According to HSE06, iridium substituting for silicon (Ir_Si) in beta-Si3N4 (charge -1, spin 1, about Cs symmetry, nucleus: N with 3 Si at 1.71 to 1.75 Å, 4.51 Å from the atom with the most spin, mean of 2 alike) (remark: the ground state is unsure) has a ¹⁴N A-tensor eigenvalue of smallest magnitude of 1.74 MHz, a ¹⁴N principal hyperfine coupling constant (middle by magnitude) of 1.76 MHz, a largest-magnitude principal value of the ¹⁴N hyperfine tensor of 2.75 MHz and a core contribution to A_iso(¹⁴N) of -0.24 MHz. According to PBEsol, α-In2Se3-type In2SeTe2 QL, atomic order Te-In-Se-In-Te (bottom first) (six-coordinated metals, centred central anion, AbCaB sequence, ferroelectric-phase cell) (remark: not checked against measurements; the gap closes away from the polar form, so it's sensitive to the k-mesh) has a total energy minus that of the polar structure of 308.02 meV per 5-atom cell. At the r2SCAN+rVV10 level, the band of the symmetric N-C stretch of CH3 bonded to N (one mode per cell) at the reacting site after the step SiMe3(NMe2) → SiMe3* + NMe2* on bare monoclinic ZrO2(-111) (1.3 nm² cell) (remark: such values missed their lab check in r2SCAN+rVV10; the product may have lower forms) shows a harmonic vibrational wavenumber ν̃ of 884 1/cm and a ν̃_harm with H replaced by ²H of 793 1/cm. At the rev-vdW-DF2 level, an ordered monolayer of the carboxylic acid C8H8O2 (R-COOH → RCOO* + H*, R = benzyl, H* on a surface anion) on bare anatase TiO2(101) (5.17 molecules per nm², 2 per cell) shows a mean number of adsorbate–substrate bonds of 1 per molecule and an average adsorbate–substrate bond length d(O–Ti) of 1.94 Å. According to rev-vdW-DF2, Ru(chd)(CO)3 adsorbed on Ru/Si-terminated CsCl-type RuSi(110) (chd: 1,3-cyclohexadiene) (remark: this method missed its lab check) has an E_ads (negative if bound) of -1.83 eV and a formation energy w.r.t. Ru(s) + CH4(g) + H2O(g) + H2(g) of 10.18 eV. According to LC-ωPBE-D3(BJ)/SMD//B3LYP-D4, the Si-N hydrolysis step in acidic wet etching of SiCN (modeled by the SiF3-NHSi(CH3)3 cluster) with aqueous H3O⁺ (associative attack at 1 molar etchant, with 3 more water molecules included explicitly) (remark: this method missed its lab check; probably too high, as the hydronium must stay beside the bond) has a Gibbs free energy of the product complex relative to the separated reactants at 25 °C of -43.2 kJ mol⁻¹. At the HSE06 level, a pair made of aluminum substituting for yttrium and germanium substituting for yttrium (Al_Y–Ge_Y) in cubic Y2O3 (charge 0, spin 1/2, on the Y site with 6 O at a mean 2.28 Å and the Y site with 6 O at a mean 2.28 Å, about C1 symmetry, nucleus: Al with 4 O at 1.82 to 1.89 Å, part of the defect, 3.87 Å from the atom with the most spin) (remark: this charge is never the stable one; the isotropic part lacks core polarization) shows an aluminum-27 A-tensor principal value closest to zero of 0.13 MHz, an intermediate-magnitude principal component of A(²⁷Al) of -0.38 MHz and an aluminum-27 A-tensor principal value with the largest magnitude of 0.54 MHz. According to RPBE//rev-vdW-DF2, SiHCl3/NiSi(111) (Ni/Si termination, Cp precoverage 1.9 nm⁻²) (surface cell area 1.54 nm²) (remark: the same calculation in rev-vdW-DF2 missed its lab check on clean surfaces; the clean surface's cell may differ in width) has a change in adsorbate binding energy from the clean surface (positive = weakened, negative = strengthened) of -0.07 eV. At the binary-encounter-Bethe (BEB) theory on G0W0 levels//ωB97X-D3(BJ) level, gaseous GeBrI2 (name: bromodiiodogermyl radical) (remark: not checked against measurements) shows an energy of the electron-impact ionisation cross-section maximum of 54 eV. At the HSE06 on r2SCAN geometries level, an O atom (bonded to 3 In at 2.07 to 2.17 Å) in amorphous In-Ga mixed oxide with a molar In-to-Ga ratio of 2:1 (pristine, quenched model 4) (remark: such values missed their lab check; a learned potential made the glass) shows a ¹⁷O QCC (C_Q) of 3.46 MHz. At the HSE06 level, N on O's site next to P on Si's site in HfSiO4 in I41/amd (charge -1, spin 1/2, about C1 symmetry, nucleus: N with 1 P at 1.56 Å and 2 Hf at 2.10 to 2.20 Å, part of the defect, 4.35 Å from the atom with the most spin) (remark: this charge is never the stable one) shows a ¹⁴N A-tensor eigenvalue of smallest magnitude of 0.84 MHz, a ¹⁴N principal hyperfine coupling constant (middle by magnitude) of 0.88 MHz, a largest-magnitude principal value of the ¹⁴N hyperfine tensor of 1.10 MHz and a core contribution to A_iso(¹⁴N) of 0.02 MHz. At the r2SCAN level, an O atom (bonded to 1 Ga and 3 Zn; 3.04 Å from the defect) at an O vacancy (charge 0; the missing O was bonded to 1 In and 2 Zn; nearest metals Zn at 1.2 Å, In at 1.8 Å, Zn at 2.5 Å, Zn at 3.3 Å and Zn at 3.3 Å) in In-Ga-Zn oxide (amorphous, 2:1:3 metal atomic ratio) (remark: not checked against measurements; a learned potential made the glass; with the core hole its sign may differ) shows an initial-state ΔBE(O 1s) vs. the O mean in the defect-free film of 0.70 eV and an O 1s BE shift (initial state only, same atom, defective minus pristine) of 0.19 eV. At the PBE0-D3(BJ) on r2SCAN+rVV10 geometries level, the reaction Si-O + H2 → Si-H + H-O of one molecule with one Si-O bond in MgSiO3 (amorphous) (one typical bond, r(Si–O) = 1.63 Å, CN(attacked Si) = 4 O, CN(leaving O) = 1 Si + 2 Mg, θ at O = 117°, 125° relative to the bond) (remark: not checked against measurements; a learned potential made the glass; the search is unsure in glasses with a metal) shows an energy of the pre-reaction complex relative to the gas-phase molecule and the bare glass of 0.30 eV. At the r2SCAN level, Si-site Sn at the 90° C-core Shockley partial in C1 Si1 in F-43m, No. 216 (Burgers vector 1/6⟨112⟩, line along ⟨110⟩, glide plane (111), core structure: glide set, with the double-period reconstruction, one defect per 12.3 Å of line) shows a shortest interatomic distance from Sn in the bulk crystal (charge state 0) of 2.09 Å, a net charge on the tin atom from Löwdin population analysis, for the bulk defect with total charge 0 of 1.09 e and a relaxation volume in the bulk, charge state 0 of 9.6 Å3. At the PBEsol level, the (243) surface of Pt in Fm-3m (unreconstructed, vicinal to (111)) (remark: not checked against measurements) shows a work function Φ of 5.63 eV. In the lab, Pt (Fm-3m) shows a work function of 5.4 eV. At the r2SCAN-D4//ωB97X-D3(BJ) level, the gas-phase dissociative ionization e⁻ + LaEt2(NH2) → LaEt2 + NH2⁺ + 2 e⁻ (remark: not checked against measurements) shows a thermodynamic energy threshold E_thr at 0 K of 14.94 eV. At the PBE0-D3(BJ)//ωB97X-D3(BJ) level, the gas-phase ion-pair formation e⁻ + Cu(thd)2 → Cu(thd)⁺ + thd⁻ + e⁻ (thd: 2,2,6,6-tetramethyl-3,5-heptanedionato) (remark: not checked against measurements) shows a thermodynamic energy threshold E_thr at 0 K of 7.82 eV. According to LAK on r2SCAN geometries, germanium-doped c-BN (F-43m) (Ge on 3.12% of B sites, 2.7×10²¹ Ge atoms per cm³) (neutral dopants arranged periodically, fixed undoped r2SCAN cell, without spin-orbit interaction) (remark: not checked against measurements) has a Fermi energy measured from the bottom of the conduction band for rigid filling of the undoped host bands with as many electrons of 0.721 eV and a Fermi-level DOS of the undoped crystal in the rigid-band approximation (RBA) at the same electron density n of 6e+21 per eV per cm³. At the r2SCAN on HSE06 geometries level, B on C's site next to Sn on C's site in C in Fd-3m (charge 0, spin 1/2, about C3v symmetry) shows a total spin-up minus spin-down population of the B atoms of 0.36 electrons, a total spin-up minus spin-down population of the C atoms of 0.49 electrons and a total spin-up minus spin-down population of the Sn atoms of 0.15 electrons. At the optB88-vdW//rev-vdW-DF2 level, CH3CH2CH3* → CH3CH2CH2* + H* on Si/Ti-terminated Ti5Si3(0001) (remark: not checked against measurements; the program warned about an electronic state) shows an energy of reaction with all species adsorbed separately of -1.80 eV. At the r2SCAN ΔSCF on r2SCAN+rVV10 geometries level, a Cl atom (bonded to W; accepting 2 H bonds from O; one of 3 alike) of intact adsorbed WOCl4 on hydroxylated α-Al2O3 (0001) facet with bridge-bonded OH at a surface concentration of 15.3/nm² (surface concentration Γ = 0.73 nm⁻²) (remark: not checked against measurements; a bond of the surface opens) shows a Cl 2p3/2 CLS in the initial-state approximation, relative to Cl bonded to W in isolated WOCl4 molecules of -1.71 eV. At the r2SCAN+rVV10 level, a bilayer of SnSSe (S-Sn-Se from the bottom) on SnSe2 in AbC AcB stacking (sites lettered from the bottom, anions in capitals, strained to a common lattice) (remark: not checked against measurements) shows a vertical distance between the nearest atomic planes of adjacent layers of 3.077 Å, a ΔV (top vacuum − bottom vacuum) of 250.2 mV, a rigid-layer shear mode frequency of 16.3 1/cm, a rigid-layer LBM frequency of 27.8 1/cm and an electron transfer from the bottom layer to the top layer of 1.66 ×10¹² cm⁻². According to LAK on r2SCAN geometries, BAs (F-43m) with Si on 6.25% of the As sites (2.3×10²¹ cm⁻³) (periodic array of neutral dopants, at the undoped r2SCAN lattice, no spin-orbit coupling) (remark: not checked against measurements; the Fermi level is uncertain) has a Fermi level position below the valence band maximum of 0.551 eV and a Fermi level position below the conduction band minimum of 2.189 eV. At the B3LYP-D4/C-PCM level, the second activated complex formed as HF acts with H3O⁺ to break the Al–N bond of AlCl2(H2O)-NHAl(OH)2(H2O) (a cluster mimicking AlN) in aqueous solution (3 further explicit waters, etchant at 1 mol/L, its parts already together, a path on which the metal first binds the new group; at this point: Al-N breaks) shows a length of the Al–N bond to the leaving group of 3.223 Å and an imaginary-mode frequency νi (magnitude) of 72 1/cm. At the HSE06 level, sulfur substituting for oxygen (S_O) in Mg1 O1 (charge +3, spin 1/2, about C1 symmetry, nucleus: S with 1 O at 1.69 Å and 6 Mg at 2.20 to 2.74 Å, part of the defect and with the most spin) (remark: this charge is never the stable one; the isotropic part lacks core polarization) shows an isotropic ³³S hyperfine constant of 30.1 MHz and an anisotropic ³³S hyperfine parameter b (A∥ = a + 2b) of 48.2 MHz. According to LAK on r2SCAN geometries, an O atom (bonded to 4 Zn; 3.52 Å from the defect) at an O vacancy with one H 2.7 Å away (charge -1; as H on metal; the missing O was bonded to 4 Zn; the metals nearest to the vacant site are Zn at 1.6 Å, Zn at 1.7 Å, Zn at 1.7 Å, Zn at 2.8 Å and Zn at 3.1 Å) in amorphous In-Zn mixed oxide with a molar In-to-Zn ratio of 1:5 (remark: such values missed their lab check; a learned potential made the glass; metals trap two of the electrons, and in HSE06 such forms are almost never as stable as charge +1) has a ¹⁷O QCC (C_Q) of 1.37 MHz. According to r2SCAN on r2SCAN+rVV10 geometries, a surface W atom (bonded to 2 O and 10 W, and to C of the adsorbate; 1.1 Å below the adsorbate-free surface's top heavy atom) beside the adsorbed product of the step InMe3 → InMe2* + Me* on 0.5 ML O(3-fold hollow)/W(110)-(2×1) (surface concentration Γ = 0.88 nm⁻²) (remark: the product may have lower forms) has a ground-state QTAIM charge of W of 0.76 e and a W Bader charge (core-hole state, incl. hole charge) of 0.20 e. According to DD-r2SCAN, migration of the arsenic interstitial in sinoite (Si2N2O) (path: the lowest for long-range travel along one line, charge +1) (remark: a change of spin could lower the barrier; a rival form or path lies close; not checked against measurements) has a volume of migration, defined as +∂Em/∂p of -0.3 Å3, a strain derivative of the migration barrier for biaxial strain in the (001) plane (tensile positive) of -52 meV/% and a strain sensitivity of the diffusion (migration) barrier, ∂Em/∂ε, uniaxial stress along [100], tension positive of -47 meV/%. At the optB88-vdW on rev-vdW-DF2 geometries level, an ordered monolayer of the amine C4H11N (R-NH2 → RNH2*, R = butyl) on adsorbate-free AlN(10-10) (coverage 2.59 molecules nm⁻², 2 per surface cell) (remark: not checked against measurements; protons moved, so the layer isn't quite the equation's product) shows a grafting energy per molecule from the vapour onto the ungrafted surface (favourable when negative) of -3.08 eV. At the rev-vdW-DF2 level, *CH2CH → *C2H2 + *H on NiAl(100) (Al-terminated) (remark: not checked against measurements) shows an energy of reaction with all species adsorbed separately of -0.32 eV. At the rev-vdW-DF2 level, C2 adsorbed on Ru(10-15) precovered with 8.9 O per nm² (1.35 nm² cell) (remark: the layer rearranges into a higher form than its reference, and a lower one may exist; the search may have missed a lower arrangement of the layer) shows a nearest surface Ru distance from adsorbate C of 1.94 Å and an intramolecular C–C bond length of the adsorbed species of 1.36 Å. According to HSE06 ΔSCF, an N atom (bonded to 4 Ga at 1.87 to 1.98 Å; 2.0 Å from the defect's centre; 1.6 Å into the GaN from the interface at the Ga face (0001) of GaN) at a Ga dangling bond (backed by three N) (charge 0; spin moment 1 μB; 0.7 Å into the GaN from the interface at the Ga face (0001) of GaN) in a stack of SiO2/GaN (polar faces) (remark: atoms' shifts narrowly missed their lab check; one small model of the interface; the mean of any spin-split line) has a N 1s binding energy shift referenced to the average in the interior of defect-free GaN of -0.61 eV.